Relaxed structures from a DFT study of these cases:
- C on O's site with added H near the interface of amorphous HfO2 on amorphous InGa3Zn2O8
- C on O's site near the interface of amorphous HfO2 on amorphous InGa3Zn2O8

They can include metastable forms and reference structures, such as a clean host or a free molecule. Learned potentials proposed many of the starting structures, and made any amorphous part.

A periodic cell (CGa30HHf40In10O159Zn20, charge +2, net moment 1 μB), relaxed in r2SCAN:
261
Lattice="11 0 0 0 11 0 0 0 25.96" pbc="T T T"
O 6.308 8.429 0.053
Ga 0.885 4.885 0.191
O 0.617 1.316 0.334
Ga 1.859 9.372 0.557
O 4.304 10.997 0.64
O 4.557 5.761 0.73
O 0.588 8.068 0.818
Zn 4.808 1.901 0.93
O 3.495 8.465 0.924
O 10.317 5.876 0.966
In 9.794 2.425 1.091
O 7.793 9.963 1.339
Zn 7.341 0.861 1.704
O 1.877 5.531 1.676
O 7.242 5.87 1.724
Zn 7.149 7.994 1.797
In 9.848 9.862 1.884
O 1.069 10.375 1.944
Zn 5.716 4.606 2.017
Ga 1.442 1.28 2.071
O 3.186 2.025 2.096
O 6.291 2.66 2.07
Ga 4.525 9.756 2.059
O 0.642 3.035 2.317
Ga 0.598 6.825 2.282
O 9.099 7.804 2.374
Ga 8.979 5.735 2.519
In 3.517 6.752 2.524
O 9.319 0.935 2.584
Zn 2.635 3.841 2.582
O 9.144 3.823 2.635
O 5.855 0.03 2.888
O 5.256 8.052 2.905
O 1.812 7.912 3.154
O 4.257 4.849 3.328
Zn 7.627 3.012 3.447
O 3.394 10.218 3.447
Zn 4.18 1.004 3.606
O 10.708 5.865 3.6
Ga 0.028 4.045 3.774
Ga 1.577 9.706 3.789
O 1.18 0.814 4.019
O 10.411 9.653 4.018
O 8.284 6.089 4.315
Ga 6.833 10.599 4.363
O 1.904 4.013 4.533
In 9.226 7.944 4.563
In 10.113 0.781 4.671
Ga 5.659 7.832 4.703
O 7.23 8.844 4.67
O 3.932 2.212 4.999
O 6.868 3.533 5.044
O 3.248 6.593 4.982
Ga 3.557 4.796 5.13
O 8.105 0.667 5.18
O 10.408 2.983 5.17
In 1.94 2.061 5.497
Ga 7.374 5.173 5.574
O 1.671 9.277 5.63
O 5.931 6.315 5.659
O 5.74 0.115 5.768
Zn 5.426 2.722 6.037
Ga 2.693 7.864 6.104
O 4.59 8.489 6.246
O 9.759 7.952 6.581
O 10.854 0.37 6.675
Zn 0.042 9.422 6.73
O 4.279 4.238 6.761
Ga 7.278 0.531 6.903
Ga 10.633 3.569 6.937
Ga 4.692 10.183 6.957
O 1.357 2.954 7.246
H 3.49 1.361 7.294
O 8.072 5.127 7.302
O 10.697 5.33 7.425
Zn 5.662 7.118 7.365
C 3.253 0.311 7.504
O 6.542 2.12 7.516
Ga 9.221 6.59 7.72
O 2.005 7.695 7.835
O 9.554 2.478 7.954
O 8.5 10.64 7.989
O 6.049 10.343 8.249
Ga 10.027 0.663 8.341
O 7.407 7.526 8.315
O 2.424 0.132 8.552
Ga 4.458 4.401 8.612
Zn 0.982 6.117 8.572
In 7.864 3.444 8.672
O 4.579 6.317 8.723
Zn 2.073 2.279 8.789
Ga 7.482 9.298 8.948
O 0.231 9.775 8.874
Ga 2.036 9.229 8.992
Zn 5.545 1.29 9.074
O 3.98 2.682 9.194
O 10.173 6.946 9.473
O 6.15 4.417 9.564
O 3.749 8.79 9.586
O 2.33 5.3 9.739
O 7.172 1.848 10.066
In 6.379 6.474 10.103
Ga 3.293 6.946 10.065
Ga 10.535 8.721 10.223
O 9.894 0.964 10.265
O 8.797 9.347 10.386
O 6.359 8.714 10.528
O 1.535 2.314 10.621
O 8.714 4.198 10.604
O 1.551 7.974 10.554
O 4.828 0.419 10.673
Ga 4.786 9.62 10.869
Ga 9.615 5.91 11.019
Ga 8.191 0.697 11.083
Ga 1.791 4.182 11.231
Zn 0.584 0.597 11.28
In 3.577 1.844 11.295
O 8.015 6.76 11.317
Zn 6.941 3.412 11.381
O 4.62 6.568 11.366
O 0.068 4.766 11.464
O 3.534 3.832 11.763
Ga 7.797 8.617 11.842
O 0.138 9.637 11.916
In 9.842 3.014 12.028
Ga 1.159 7.991 12.439
O 7.496 10.539 12.365
O 8.01 2.003 12.53
Ga 4.508 5.163 12.509
O 10.524 6.995 12.589
O 4.362 9.259 12.591
O 2.485 0.728 12.721
O 6.086 4.252 12.82
O 10.748 1.341 12.907
O 2.184 6.404 12.901
O 1.363 3.62 13.245
Zn 10.283 10.416 13.487
O 7.553 8.132 13.588
O 9.706 4.199 13.727
Hf 0.362 5.407 13.703
Zn 3.131 10.154 13.702
Zn 5.806 8.875 13.758
Hf 7.333 0.827 14.142
Hf 1.44 1.852 14.106
O 1.838 8.613 14.162
O 4.34 5.36 14.371
O 5.63 2.047 14.687
Zn 8.402 6.856 14.728
Hf 3.115 6.98 14.774
O 8.877 10.691 14.785
Hf 5.824 4.085 14.927
O 0.531 10.95 15.052
O 4.814 8.021 15.169
O 6.016 10.526 15.191
O 8.377 2.173 15.342
O 7.476 5.101 15.303
O 1.662 5.602 15.34
O 10.133 5.968 15.408
O 2.894 2.366 15.463
O 0.162 2.417 15.619
O 3.189 10.592 15.571
Hf 9.274 4.025 15.767
Hf 9.891 0.902 16.102
Hf 4.506 1.014 16.119
Hf 1.373 9.528 16.278
O 7.751 7.643 16.427
O 2.511 7.698 16.65
Hf 6.093 8.883 16.629
O 10.858 8.098 16.707
O 5.523 4.078 16.924
Hf 0.681 6.248 17.041
Hf 1.8 3.086 17.118
O 10.965 4.207 17.082
O 10.282 10.421 17.456
O 5.92 1.266 17.558
O 8.453 4.419 17.595
O 5.364 7.269 17.683
Hf 6.876 5.778 17.783
Hf 9.114 8.517 17.806
O 9.47 1.884 17.866
O 3.506 2 17.864
O 7.543 9.832 17.857
O 2.168 10.11 17.946
O 2.185 4.898 18.01
O 4.917 9.817 18.009
O 1.039 1.811 18.438
Hf 3.576 8.176 18.494
Hf 5.306 2.964 18.728
O 8.213 6.929 18.815
Hf 10.019 3.72 18.902
O 10.727 5.855 18.89
O 1.596 7.614 19.042
Hf 6.407 0.058 19.247
Hf 10.066 0.459 19.239
Hf 2.683 0.583 19.321
O 6.045 4.903 19.356
O 10.108 8.564 19.566
O 6.917 2.19 19.747
O 3.761 6.55 19.719
Hf 1.744 5.701 19.931
O 4.636 0.998 19.974
O 3.229 9.516 20.137
O 8.362 10.887 20.137
O 8.809 4.58 20.224
O 0.773 10.896 20.184
O 0.694 3.948 20.276
O 9.866 2.134 20.426
O 4.25 3.497 20.404
Hf 9.461 6.544 20.485
Hf 0.948 8.867 20.586
O 6.158 9.819 20.938
O 2.371 1.711 21.09
Hf 4.73 5.385 21.162
Hf 7.608 3.303 21.301
O 0.398 6.855 21.29
O 8.095 7.757 21.368
Hf 0.548 2.339 21.526
O 2.629 5.595 21.75
Hf 8.114 9.697 21.834
Hf 4.385 9.098 21.878
Hf 4.225 2.07 21.986
O 6.635 4.95 21.952
O 5.312 7.23 22.013
O 10.3 9.546 21.952
O 2.301 8.473 22.171
O 4.238 0.021 22.512
O 6.244 2.172 22.491
O 9.126 5.72 22.455
O 8.716 2.851 22.934
O 4.257 4.021 22.883
Hf 7.244 6.717 22.951
O 0.476 3.523 23.117
Hf 1.649 6.791 23.091
O 0.463 0.975 23.212
O 7.213 8.751 23.515
O 8.695 10.812 23.517
Hf 10.701 10.198 23.777
Hf 9.662 4.426 23.89
O 3.179 1.764 24.01
O 0.337 8.237 23.963
O 4.315 8.967 24.018
Hf 7.139 2.215 24.401
O 3.133 6.397 24.409
O 0.327 5.823 24.516
O 5.825 5.999 24.466
Hf 1.281 2.229 24.648
Hf 3.938 10.905 24.55
O 6.109 0.345 24.702
O 8.512 6.593 24.727
Hf 4.162 4.513 24.775
O 1.949 10.306 24.949
O 8.044 3.949 25.071
Hf 7.534 9.983 25.168
O 5.446 3.028 25.371
Hf 10.218 7.401 25.407
Hf 4.663 7.491 25.361
O 10.692 3.529 25.53
O 2.349 3.862 25.471
O 9.642 9.447 25.519
Zn 7.232 5.52 25.812
O 8.254 1.311 25.905

A periodic cell (CGa30HHf40In10O159Zn20, charge +1), relaxed in r2SCAN:
261
Lattice="11 0 0 0 11 0 0 0 25.96" pbc="T T T"
O 0.603 1.306 0.342
Ga 0.885 4.87 0.266
Ga 1.874 9.345 0.536
O 4.305 0.002 0.646
O 0.74 7.929 0.692
O 4.537 5.756 0.773
Zn 4.784 1.907 0.954
O 10.257 5.825 0.962
O 3.505 8.473 0.965
In 9.723 2.427 1.057
O 7.776 9.819 1.361
Zn 7.3 0.77 1.706
O 7.276 5.986 1.705
Zn 7.054 7.978 1.746
O 1.805 5.558 1.785
In 9.888 9.882 1.757
O 1.056 10.362 1.91
Ga 1.41 1.323 2.078
O 3.16 2.044 2.121
Zn 5.685 4.628 2.054
Ga 4.508 9.8 2.091
O 6.169 2.682 2.154
O 0.58 3.058 2.32
Ga 0.425 6.923 2.32
O 9.582 7.89 2.404
O 9.386 0.815 2.479
O 8.868 3.675 2.53
Ga 8.959 5.53 2.515
Zn 2.637 3.852 2.636
In 3.416 6.804 2.575
O 5.844 0.058 2.928
O 5.236 8.093 2.896
O 1.676 7.996 3.231
O 4.201 4.89 3.376
O 3.389 10.278 3.481
Zn 7.52 2.816 3.604
O 10.626 5.751 3.592
Zn 4.145 1.115 3.667
Ga 1.558 9.818 3.761
Ga 0.186 4.029 3.874
O 1.218 0.852 4.019
O 8.184 6.132 4.214
O 10.597 9.671 4.301
Ga 6.829 10.673 4.426
In 10.13 0.83 4.529
In 9.274 7.921 4.488
O 7.318 8.922 4.566
O 1.874 3.947 4.664
Ga 5.736 7.916 4.664
O 8.045 1.031 4.869
O 3.146 6.69 4.896
O 10.229 2.966 5.027
O 3.862 2.249 5.132
Ga 3.411 4.888 5.148
O 6.762 3.551 5.16
Ga 7.298 5.223 5.512
O 5.874 6.38 5.603
O 5.921 0.225 5.905
In 2.014 1.634 5.91
O 1.989 9.593 5.88
Ga 2.851 7.92 6.146
Zn 5.193 3.013 6.206
O 4.675 8.59 6.161
O 9.79 7.886 6.475
Zn 10.993 9.411 6.502
O 10.67 0.366 6.551
Ga 7.499 1.189 6.708
Ga 10.362 3.394 6.806
O 4.077 4.567 6.849
C 2.655 10.668 6.783
Ga 4.617 10.367 6.871
O 7.88 5.232 7.28
O 10.473 5.159 7.26
Zn 5.648 7.162 7.337
O 1.003 2.756 7.466
O 6.28 2.276 7.609
O 8.995 2.336 7.55
Ga 9.096 6.626 7.636
O 1.976 7.46 7.686
O 8.176 10.763 7.784
Ga 9.87 0.373 8.222
Zn 0.89 5.879 8.211
O 7.354 7.648 8.197
H 2.892 2.848 8.354
O 5.601 10.303 8.462
O 0.187 9.802 8.599
Ga 2.05 10.361 8.635
In 7.61 3.613 8.695
Ga 4.137 4.807 8.741
O 4.491 6.769 8.843
Ga 7.307 9.417 8.807
O 3.643 2.949 8.962
Zn 5.683 1.239 9.134
O 10.134 6.89 9.228
Zn 0.612 2.245 9.255
Ga 2.755 7.465 9.432
O 5.886 4.65 9.52
O 2.337 5.513 9.548
O 3.246 9.254 9.611
O 1.816 0.741 9.836
O 10.016 1.078 9.962
Ga 10.612 8.693 9.998
O 7.212 1.992 10.112
In 6.294 6.658 10.14
O 8.848 9.42 10.096
O 8.722 4.201 10.439
O 6.325 8.877 10.444
O 4.709 0.72 10.65
O 1.223 7.809 10.586
Ga 4.709 9.883 10.622
Ga 9.493 5.855 10.707
O 1.083 3.125 10.846
In 3.188 2.07 10.941
Ga 8.421 0.911 10.98
O 8.108 6.923 11.15
Ga 1.798 4.884 11.325
Zn 0.907 0.278 11.495
O 3.468 4.041 11.589
Zn 7.282 3.442 11.655
O 10.933 5.28 11.681
Ga 7.861 8.849 11.658
O 5.108 6.603 11.851
O 0.002 9.577 11.859
In 10.365 3.034 12.235
O 7.699 10.712 12.193
O 4.469 9.358 12.355
O 8.447 2.062 12.495
Ga 4.743 4.966 12.48
Ga 1.06 8.023 12.477
O 2.644 0.89 12.629
O 2.034 6.308 12.772
O 0.031 1.182 13.009
O 6.061 3.83 13.019
Zn 5.638 8.015 13.142
O 10.537 7.388 13.403
O 7.533 8.271 13.361
O 1.187 3.64 13.472
Zn 3.378 10.229 13.543
Zn 10.203 10.361 13.464
O 9.558 4.269 13.756
Hf 0.183 5.49 13.864
O 2.082 8.62 14.012
Hf 7.39 0.833 14.065
Hf 1.815 1.902 14.196
O 4.202 5.233 14.271
Zn 8.915 7.54 14.5
Hf 3.114 6.899 14.644
O 8.77 10.656 14.78
O 5.721 1.876 14.876
O 4.875 7.877 14.92
O 0.227 10.46 15.118
Hf 5.343 3.827 15.151
O 6.084 10.482 15.175
O 8.533 2.134 15.294
O 1.603 5.687 15.32
O 2.962 10.966 15.278
O 3.197 2.791 15.457
O 7.047 4.926 15.592
O 9.999 5.922 15.608
Hf 8.896 4.141 15.723
O 0.675 1.864 15.849
Hf 9.932 0.803 16.09
Hf 1.499 9.399 16.139
Hf 4.686 0.621 16.242
O 7.981 7.852 16.151
Hf 6.151 8.751 16.319
O 2.656 7.648 16.558
O 10.944 8.08 16.775
O 10.947 4.012 16.949
Hf 0.598 6.151 17.028
Hf 1.872 2.973 17.173
O 5.279 3.969 17.152
O 4.675 9.777 17.372
O 5.451 7.206 17.573
O 9.929 10.377 17.555
O 6.018 1.16 17.687
O 8.407 4.287 17.685
Hf 6.769 5.578 17.814
Hf 9.046 8.48 17.797
O 2.085 10.126 17.849
O 3.499 1.777 17.86
O 9.552 1.833 17.869
O 2.137 4.833 17.983
O 7.301 9.59 17.995
Hf 3.645 8.082 18.373
O 1.052 1.799 18.652
O 8.172 6.808 18.704
Hf 5.274 2.793 18.84
Hf 10.063 3.636 18.833
O 10.73 5.744 18.86
O 1.665 7.548 19.014
Hf 10.165 0.462 19.246
Hf 6.555 0.018 19.341
Hf 2.696 0.469 19.325
O 6.084 4.73 19.468
O 3.833 6.425 19.628
O 10.092 8.381 19.574
O 6.971 2.098 19.842
Hf 1.788 5.64 19.892
O 4.677 0.932 20.002
O 3.475 9.435 19.981
O 8.459 10.813 20.149
O 8.849 4.49 20.212
O 0.831 10.726 20.166
O 0.728 3.933 20.307
O 4.168 3.425 20.435
Hf 9.439 6.448 20.425
O 9.876 2.093 20.481
Hf 0.886 8.73 20.53
O 6.223 9.786 20.996
O 2.377 1.586 21.137
Hf 4.743 5.32 21.155
Hf 7.659 3.275 21.322
O 0.392 6.749 21.274
O 8.089 7.67 21.345
Hf 0.588 2.345 21.515
O 2.671 5.582 21.723
Hf 4.41 9.037 21.837
Hf 8.175 9.611 21.84
O 10.315 9.479 21.943
Hf 4.215 2.007 22.012
O 6.631 4.889 22.004
O 5.325 7.177 21.997
O 2.325 8.415 22.063
O 9.12 5.636 22.436
O 6.235 2.138 22.525
O 4.229 10.953 22.512
O 4.236 3.973 22.902
Hf 7.259 6.649 22.944
O 8.702 2.813 22.999
O 0.484 3.501 23.135
Hf 1.663 6.749 23.056
O 0.466 0.955 23.228
O 7.281 8.682 23.52
O 8.729 10.754 23.522
Hf 10.736 10.167 23.755
Hf 9.662 4.402 23.922
O 0.354 8.193 23.916
O 3.189 1.722 24.032
O 4.288 8.904 24.007
Hf 7.117 2.175 24.408
O 3.136 6.35 24.394
O 0.357 5.782 24.524
O 5.825 5.958 24.496
Hf 3.947 10.849 24.539
O 6.107 0.276 24.675
Hf 1.282 2.215 24.658
O 8.554 6.492 24.706
Hf 4.156 4.476 24.78
O 1.944 10.277 24.932
Hf 7.539 9.935 25.148
O 8.072 3.868 25.162
O 5.448 2.996 25.378
Hf 10.261 7.35 25.381
Hf 4.635 7.445 25.376
O 10.712 3.51 25.544
O 2.353 3.842 25.529
O 9.686 9.409 25.526
Zn 7.245 5.469 25.817
O 8.191 1.202 25.939
O 6.282 8.413 25.937

A periodic cell (CGa30HHf40In10O159Zn20, charge +1), relaxed in r2SCAN:
261
Lattice="11 0 0 0 11 0 0 0 25.96" pbc="T T T"
O 6.269 8.452 0.053
Ga 0.889 4.896 0.194
O 0.655 1.364 0.365
Ga 1.861 9.413 0.551
O 4.303 0.032 0.68
O 4.551 5.789 0.784
O 0.49 8.192 0.881
Zn 4.839 1.927 0.988
O 10.308 5.899 0.977
O 3.471 8.489 0.965
In 9.807 2.447 1.094
O 7.792 9.989 1.305
Zn 7.341 0.864 1.668
O 1.862 5.628 1.677
O 7.238 5.885 1.707
Zn 7.14 8.036 1.78
In 9.891 9.844 1.792
O 1.151 10.45 1.941
Ga 1.483 1.348 2.078
O 6.339 2.675 2.126
Zn 5.732 4.613 2.053
Ga 4.54 9.806 2.093
O 3.227 2.087 2.179
O 0.68 3.119 2.309
Ga 0.568 6.891 2.293
O 9.082 7.849 2.376
O 9.442 0.865 2.509
Ga 8.936 5.719 2.511
In 3.516 6.83 2.543
Zn 2.644 3.929 2.581
O 9.122 3.798 2.705
O 5.846 0.078 2.934
O 5.29 8.114 2.91
O 1.754 7.99 3.216
O 4.25 4.902 3.362
O 3.431 10.227 3.529
Zn 7.639 2.851 3.611
O 10.65 5.925 3.598
Zn 4.165 1.048 3.707
Ga 10.97 4.102 3.73
Ga 1.599 9.802 3.742
O 1.236 0.868 4.038
O 10.568 9.626 4.048
O 8.215 6.101 4.295
Ga 6.837 10.671 4.411
O 1.875 4.193 4.538
In 9.253 7.928 4.508
In 10.144 0.734 4.575
Ga 5.712 7.913 4.713
O 7.296 8.923 4.66
O 8.068 1.005 4.918
O 3.242 6.773 4.884
O 10.455 2.922 5.071
O 6.726 3.541 5.104
Ga 3.524 4.998 5.141
O 3.833 2.138 5.183
In 1.829 2.306 5.477
Ga 7.273 5.192 5.534
O 5.839 6.337 5.613
O 5.889 0.204 5.886
O 1.973 9.53 5.949
Zn 5.178 2.975 6.197
Ga 2.871 7.879 6.227
O 4.697 8.547 6.252
O 9.82 7.869 6.482
O 10.65 0.244 6.583
H 2.309 0.47 6.651
Ga 7.434 1.073 6.749
O 4.043 4.494 6.849
Zn 0.01 9.335 6.764
Ga 10.348 3.421 6.869
Ga 4.65 10.327 6.923
C 2.665 10.475 6.895
O 1.017 2.74 7.31
O 7.889 5.193 7.291
O 10.48 5.173 7.29
Zn 5.664 7.082 7.385
O 6.302 2.273 7.58
O 9.045 2.301 7.579
Ga 9.078 6.629 7.655
O 1.996 7.408 7.755
O 8.207 10.753 7.84
Ga 9.864 0.546 8.248
O 7.375 7.644 8.176
Zn 0.866 5.857 8.339
O 5.627 10.362 8.487
In 7.638 3.568 8.699
O 0.242 9.779 8.725
Ga 4.148 4.601 8.815
Ga 7.312 9.407 8.842
Ga 2.112 10.214 8.785
O 4.505 6.61 8.86
Zn 1.749 2.543 8.995
O 3.746 2.779 9.106
Zn 5.454 1.39 9.15
O 10.137 6.865 9.247
Ga 2.805 7.332 9.512
O 5.957 4.582 9.586
O 2.342 5.407 9.613
O 3.349 9.115 9.669
O 1.949 0.684 9.868
O 9.877 0.988 10.061
O 7.132 1.985 10.091
Ga 10.622 8.653 10.078
O 8.845 9.316 10.15
In 6.255 6.604 10.197
O 8.812 4.119 10.45
O 6.33 8.813 10.451
O 1.245 7.75 10.618
O 1.135 3.048 10.748
Ga 9.498 5.829 10.716
Ga 4.747 9.822 10.723
O 4.818 0.638 10.79
Ga 8.268 0.867 11.022
Zn 0.505 0.412 11.106
In 3.288 1.936 11.176
O 8.077 6.828 11.175
Ga 1.818 4.715 11.44
Zn 7.168 3.4 11.553
O 3.546 3.974 11.65
O 10.939 5.239 11.681
Ga 7.864 8.783 11.692
O 5.013 6.652 11.87
O 0.057 9.58 11.862
In 10.229 3.092 12.007
O 7.613 10.646 12.232
O 4.475 9.312 12.443
O 8.318 2.055 12.505
Ga 4.697 5.021 12.537
Ga 1.101 7.999 12.502
O 10.965 1.256 12.791
O 2.085 6.281 12.828
O 2.767 0.892 12.902
O 6.229 4.119 12.976
Zn 5.655 7.997 13.22
O 1.295 3.69 13.303
O 10.542 7.343 13.376
O 7.554 8.197 13.389
Zn 10.358 10.406 13.462
Zn 3.411 10.194 13.656
O 9.708 4.143 13.826
Hf 0.237 5.476 13.873
Hf 7.384 0.781 14.094
Hf 1.532 1.902 14.093
O 2.055 8.583 14.079
O 4.288 5.211 14.384
Zn 8.896 7.406 14.534
O 5.698 2.012 14.719
Hf 3.155 6.897 14.719
O 8.914 10.662 14.729
Hf 5.758 4.007 15.047
O 4.899 7.906 15.001
O 0.543 10.825 15.049
O 8.427 2.115 15.348
O 6.103 10.596 15.271
O 1.655 5.625 15.374
O 2.989 2.382 15.5
O 3.285 10.541 15.546
O 7.355 5.043 15.597
O 10.079 5.92 15.62
O 0.331 2.245 15.724
Hf 9.154 4.044 15.83
Hf 9.926 0.849 16.096
Hf 4.588 0.958 16.124
O 7.949 7.853 16.171
Hf 1.542 9.457 16.166
Hf 6.167 8.849 16.422
O 2.673 7.653 16.611
O 10.979 8.095 16.703
O 5.413 3.975 17.036
Hf 1.818 2.99 17.142
O 10.967 4.121 17.095
Hf 0.689 6.199 17.081
O 10.15 10.381 17.486
O 5.959 1.226 17.604
O 5.484 7.201 17.577
O 8.45 4.28 17.747
Hf 9.139 8.494 17.742
Hf 6.865 5.638 17.797
O 9.522 1.841 17.876
O 3.502 1.884 17.895
O 4.94 9.74 17.902
O 7.502 9.71 17.881
O 2.156 10.069 17.913
O 2.197 4.82 18.022
Hf 3.686 8.098 18.43
O 1.049 1.762 18.545
O 8.254 6.856 18.702
Hf 5.286 2.857 18.791
Hf 10.059 3.658 18.921
O 10.77 5.777 18.928
O 1.669 7.524 19.006
Hf 10.098 0.426 19.235
Hf 6.424 10.955 19.195
Hf 2.697 0.498 19.314
O 6.108 4.779 19.431
O 10.15 8.456 19.548
O 3.85 6.467 19.671
O 6.929 2.116 19.796
Hf 1.8 5.629 19.921
O 4.648 0.947 19.99
O 3.286 9.435 20.1
O 8.378 10.819 20.101
O 0.793 10.807 20.196
O 0.755 3.901 20.329
O 8.893 4.55 20.319
O 4.207 3.462 20.436
O 9.883 2.084 20.453
Hf 9.481 6.532 20.458
Hf 0.985 8.786 20.513
O 6.152 9.763 20.91
O 2.393 1.605 21.131
Hf 4.762 5.35 21.167
Hf 7.605 3.286 21.276
O 0.423 6.811 21.291
O 8.066 7.713 21.332
Hf 0.586 2.282 21.511
O 2.68 5.612 21.753
Hf 8.105 9.662 21.79
Hf 4.398 9.07 21.869
O 10.274 9.483 21.933
Hf 4.236 2.029 21.988
O 6.655 4.938 21.995
O 5.302 7.203 22.022
O 2.308 8.465 22.156
O 6.246 2.171 22.526
O 9.149 5.779 22.545
O 4.283 10.991 22.539
O 8.729 2.817 22.917
O 4.26 3.994 22.908
Hf 7.24 6.719 22.959
O 0.528 3.485 23.116
Hf 1.661 6.793 23.073
O 0.457 0.958 23.237
O 7.133 8.769 23.461
O 8.676 10.785 23.483
Hf 10.678 10.179 23.723
Hf 9.718 4.36 23.82
O 3.208 1.752 24.028
O 0.378 8.245 23.988
O 4.286 8.949 24.042
Hf 7.145 2.254 24.405
O 3.115 6.379 24.436
O 0.325 5.824 24.521
O 5.801 6.001 24.488
Hf 3.973 10.895 24.565
O 6.134 0.36 24.746
Hf 1.313 2.21 24.652
Hf 4.166 4.51 24.777
O 8.431 6.808 24.794
O 8.059 4.027 24.995
O 1.977 10.344 24.96
Hf 7.525 9.945 25.119
O 5.468 3.054 25.421
Hf 10.217 7.397 25.39
Hf 4.638 7.481 25.384
O 10.697 3.543 25.528
O 2.358 3.856 25.515
O 9.639 9.474 25.486
Zn 7.25 5.56 25.793
O 8.278 1.401 25.918
